orthorhombic AgCuIn$_2$Sn$_2$S$_8$ (space group Imm2), neutral tin antisite on the sulfur site (SnS) (next to 1 Cu, 1 In and 2 Sn), 28-atom cell, chemical potentials of the pure elements / GGA-PBEsol / formation energy E$_f$: 2.1 eV
trigonal Ti$_6$AuAs$_2$ (space group P31m), neutral carbon interstitial (C$_{\mathrm{i}}$), 27-atom cell, chemical potentials of the pure elements / r2SCAN+SOC (remark: doubtful: it includes the strain energy of another functional's geometry) / formation energy E$_f$: 0.8 eV
CaMg2Pd9 (space group P4/mmm), neutral Pd vacancy (site 2 of 4), 24-atom cell, from the pure elements / OFR2 (remark: doubtful: it includes the strain energy of another functional's geometry) / formation energy E$_f$: 1.3 eV
rhombohedral Ru$_2$CoNi$_2$Al$_3$ (space group R3m), neutral ruthenium vacancy (VRu) (14-fold site), 32-atom cell, chemical potentials of the pure elements / SevenNet-l3i5 (machine-learned potential) / formation energy E$_f$: 0.9 eV